First-principles data

Calculations on magnesiochromite (magnesium chromite) with r2SCAN+U, by a search for non-collinear orders yield a net moment μ_net with unconstrained spin directions of 0.00 μB per formula unit.

With r2SCAN+U, by a search for non-collinear orders, we obtain for rutile manganese(IV) oxide a net moment μ_net with unconstrained spin directions of 0.00 μB per formula unit.